compound & symmetry & system & method & remark & result \\
\hline
polar orthorhombic (Pca21) HfO2 with Sn on 6.25% of the cation sites & - & (001) film at 0% biaxial strain, one quasi-random Hf30Sn2O64 cell, uniform polarization reversal through the tetragonal structure & DFT-r2SCAN & not checked against measurements & ΔEsw (switching barrier) 81.0 meV per formula unit; energy of the switched state relative to the initial state, with the dopant sites unchanged 0.8 meV per formula unit; spontaneous polarisation along c, taken as half the switched charge 50.1 μC cm⁻² \\
monoclinic gallium(III) oxide & - & Si-In pair (Si_Ga–In_Ga), charge +1, on the Ga site with 6 O at 1.94 to 2.07 Å and the Ga site with 4 O at 1.84 to 1.87 Å, atom: In with 6 O at 2.08 to 2.19 Å, part of the defect & HSE06 ΔSCF on r2SCAN geometries & such values missed their lab check, which had only other elements & In 3d BE shift referenced to the indium-on-gallium defect with charge 0 0.50 eV \\
amorphous In-Zn oxide (In:Zn = 1:1) & - & O atom (bonded to 3 In and 1 Zn; 2.14 Å from the defect) at an O vacancy (charge +2; the missing O was bonded to 3 In and 1 Zn; nearest metals In at 2.0 Å, Zn at 2.2 Å, In at 2.4 Å, In at 2.5 Å and In at 3.5 Å) & HSE06 on r2SCAN geometries & such values missed their lab check; a learned potential made the glass & ¹⁷O quadrupole coupling C_Q (eQV_zz/h) -3.54 MHz \\
amorphous indium gallium oxide with an atomic In:Ga ratio of 3:1 & - & O atom (bonded to 4 In; 3.47 Å from the defect) at interstitial H (charge -1; as a hydroxyl; nearest metals In at 2.6 Å, In at 2.6 Å, In at 2.9 Å, In at 3.2 Å and In at 3.5 Å) & DFT-r2SCAN & not checked against measurements; a learned potential made the glass; metals trap two of the electrons, and in HSE06 such forms are almost never as stable as charge +1; without the cell's charged background, about 0.2 eV higher per unit of positive charge; with the core hole its sign may differ & initial-state O 1s core-level shift (CLS) from the mean O binding energy in the defect-free film -0.40 eV; initial-state ΔBE(O 1s) vs. the same atom without the defect -0.11 eV \\
bare Cu(111) surface & - & reaction OH* → O* + H* (ligand's decomposition on a metal; following H2O → OH* + H), 0.88 nm² supercell & RPBE//r2SCAN+rVV10 & not checked against measurements & barrier height 1.64 eV; activation energy for the back reaction 0.94 eV \\
pristine Ru(0001) & - & ordered monolayer of the carboxylic acid C8H8O2 (R-COOH → RCOO* + ½ H2, R = benzyl) & rev-vdW-DF2 & not checked against measurements; a small difference, which magnifies errors & incremental reaction energy per added molecule (3.17 → 3.97 nm⁻², negative if exothermic) -2.3 eV; incremental reaction energy per added molecule (3.97 → 4.54 nm⁻², negative if exothermic) 0.2 eV \\
Pca2₁ Hf0.75Zr0.25O2 with 12.5% Y on cation sites, compensated by vacancies on 3.12% of O sites & - & no applied stress, one SQS realization with cell contents Hf21Zr7Y4O62 & DFT (LDA) & - & cell length a 5.193 Å; unit-cell parameter b 5.025 Å; c-axis lattice parameter 5.069 Å \\
HCOOH(ads) → HCO(ads) + OH(ads) on Cp-precovered Mo(110) (2.3 (Cp) per nm²) & - & supercell area of 1.75 nm² & optB88-vdW//rev-vdW-DF2 & the same calculation in rev-vdW-DF2 missed its lab check on clean surfaces' barriers; any barrier to entering the layer is left out & TS energy vs. gas-phase reactant -1.57 eV \\
ZrF4 in amorphous form & - & reaction Zr* + 4 F* + 3 SiBr4(g) → Zr vacancy + ZrFBr3(g) + 3 SiFBr3(g) at a top Zr atom (originally bonded to 6 F), 1.39 nm² supercell & RPBE//r2SCAN+rVV10 & r2SCAN+rVV10 missed its lab check on which materials etch; one site of one small amorphous model & energy of the overall reaction per atom removed 0.67 eV \\
bare TiN (100) substrate & - & Cl atom (bonded to Ga, and to Ti of the surface) of intact adsorbed GaCl3, surface coverage 0.86 nm⁻² & RPBE ΔSCF on r2SCAN+rVV10 geometries & its lab check passed, but had no case like this; partly dissociated, with a bond stretched by over 18%; at best metastable, as a reacted form is lower & Cl 2p3/2 core-level binding energy (CLBE, Fermi-level reference, aligned to one measured peak) 198.43 eV \\
amorphous gallium zinc oxide with an atomic Ga:Zn ratio of 5:1 & - & Zn atom (bonded to 5 O; 3.09 Å from the defect) at interstitial H (charge +1; as a hydroxyl; nearest metals Ga at 2.5 Å, Ga at 2.5 Å, Ga at 2.8 Å, Zn at 3.1 Å and Zn at 3.3 Å) & DFT-r2SCAN & such values missed their lab check; a learned potential made the glass & ⁶⁷Zn NMR quadrupolar coupling parameter C_Q 31.2 MHz; asymmetry parameter of the nuclear quadrupole interaction 0.22 \\
dissociation of adsorbed AlF into adsorbed Al and F on Rh(100) & - & - & harmonic transition-state theory on r2SCAN+rVV10//rev-vdW-DF2 & the same calculation in rev-vdW-DF2 missed its lab check on barriers & log₁₀ of the forward rate constant kf (s⁻¹) at 200 °C -10.0; log₁₀ of the forward rate constant kf (s⁻¹) at 300 °C -6.1; log₁₀ of the forward rate constant kf (s⁻¹) at 400 °C -3.3; log10 of the reverse rate constant in s⁻¹ at 300 °C, per site at unit coverages 8.3; reactive sticking coefficient at 300 °C (log10) 0.0 \\
boron nitride (BN) & F-43m & vanadium-for-B substitution, net spin moment: 0 μB for charge +2, 1 μB for charge +1 & DD-r2SCAN & - & ΔQ (+2/+1) 0.56 amu^½ Å; peak atomic displacement for the +2/+1 charge-state pair 0.05 Å \\
β-Si3N4(0001) with 6.0 NH2 and 6.0 NH per nm² & - & band of the Si-N stretch of NH2 bonded to Si (2 modes per cell) at the reacting site before the step N-H* + SiMe3Cl → N-SiMe2Cl* + CH4, 1.5 nm² cell & rev-vdW-DF2 & not checked against measurements & infrared band strength per cell for out-of-plane polarisation 39 km/mol \\
unsupported (001) nanosheet comprising 6 cationic layers of orthorhombic Pca21-ZrO2 & - & polar direction [001], 1×2 periodicity, 2 each of OH⁻/H⁺ adsorbed on the positive/negative surface, 2 Zr-site In and 1 V_O, all per 53 Å² cell, dopants in the film's center & r2SCAN+rVV10 & not checked against measurements & dopant-induced mean bond-vector change of cation layer 1 (layers counted from the polarization's positive face) 0.02 Å; dopant-induced mean bond-vector change of cation layer 2 (layers counted from the polarization's positive face) 0.04 Å; dopant-induced mean bond-vector change of cation layer 3 (layers counted from the polarization's positive face) 0.16 Å; dopant-induced mean bond-vector change of cation layer 4 (layers counted from the polarization's positive face) 0.32 Å; dopant-induced mean bond-vector change of cation layer 5 (layers counted from the polarization's positive face) 0.52 Å; dopant-induced mean bond-vector change of cation layer 6 (layers counted from the polarization's positive face) 0.49 Å \\
C-type yttria & - & Zr-Al pair (Zr_Y–Al_Y), charge 0, spin 1/2, on the Y site with 6 O at a mean 2.28 Å and the Y site with 6 O at a mean 2.28 Å, about C1 symmetry, nucleus: O with 1 Al at 1.83 Å and 3 Y at 2.40 to 2.46 Å, 2.42 Å from the atom with the most spin & DFT-HSE06 & - & isotropic ¹⁷O hyperfine constant A_iso -21.2 MHz; axial component of the ¹⁷O hyperfine tensor, (A∥ − A_iso)/2 -1.87 MHz; eQV_zz/h at the ¹⁷O nucleus -2.32 MHz; nuclear quadrupole coupling asymmetry η 0.35; site spin magnetisation (Voronoi-cell integration) 0.047 electrons; PAW-sphere s spin population of the atom 0.002 electrons \\
amorphous indium gallium oxide with an atomic In:Ga ratio of 1:5 & - & O atom (bonded to 3 Ga; 3.19 Å from the defect) at an O vacancy holding one H (charge +1; as H on metal; the missing O was bonded to 1 In and 2 Ga; nearest metals Ga at 1.6 Å, In at 2.3 Å, Ga at 2.7 Å, Ga at 2.9 Å and Ga at 3.2 Å) & HSE06 on r2SCAN geometries & such values missed their lab check; a learned potential made the glass; includes a lasting rearrangement of the glass & ¹⁷O quadrupole coupling C_Q (eQV_zz/h) 4.19 MHz \\
ferroelectric orthorhombic hafnia & - & Si-Mg pair (Si_Hf–Mg_Hf), charge -2, C1 symmetry, local vibrational mode: the 2nd highest of 2, mainly a stretch of O-Si & RPBE at r2SCAN's lattice & its lab check passed, but had no case like this; the structure may be metastable in r2SCAN; may lie within the host's longitudinal optical band & harmonic frequency 803 cm^-1 \\
alpha-gallium nitride & - & Be-B pair (Be_i–B_Ga), charge +2, Cs symmetry, local vibrational mode: the 5th highest of 13 & DFT-r2SCAN & may lie within the host's longitudinal optical band & harmonic frequency 770 cm^-1; ω_harm (defect B: ¹¹B → ¹⁰B) 772 cm^-1 \\
6-atom antimony cluster on the bare (110) surface of rutile TiO2 & - & no reaction with the surface & HSE06+D3(BJ)//r2SCAN+rVV10 & the same calculation in r2SCAN+rVV10 missed its lab check; depends on the slab's thickness & energy change on going from the flat-lying to the heaped or upright form -0.76 eV \\
CCHCHCHCHC* → CCHCHCHCC* + H* on Ir(111) precovered with 3.9 N/nm² & - & supercell area of 1.03 nm² & rev-vdW-DF2 & this method missed its lab check on clean surfaces' barriers; the layer rearranges into a higher form than its reference, and a lower one may exist & activation energy from the adsorbed reactant 1.63 eV \\
alpha-cristobalite SiO2 (101) surface carrying 4.9 × 10¹⁴ single silanols/cm² & - & band of the Hf-Cl stretch of Cl bonded to Hf (mixed with the bend of OH bonded to C and Hf; one mode per cell) at the reacting site after the step O-HfCl3* + glycol → O-HfCl2(OCH2CH2OH)* + HCl (earlier: HfCl4 binds at O-H and loses Cl as HCl), 1.6 nm² surface cell & DFT-PBEsol & another conformer than in r2SCAN+rVV10; the product may have lower forms & average length of the bonds undergoing the stretching vibration 2.352 Å \\
AlOs & Pm-3m & freestanding 1.95-nm-thick (100)-oriented thin film, 13 atomic planes thick, aluminum outermost on each side & RPBE on rescaled r2SCAN geometries & - & density of states at the Fermi level 0.606 states/(eV atom) \\
HfN & Fm-3m & Bi migration by the vacancy mechanism, on N's site, paired with a vacancy of N & RPBE on r2SCAN geometries & the same calculation in r2SCAN missed its lab check & extrinsic diffusion activation energy (fixed vacancy concentration) 2.43 eV \\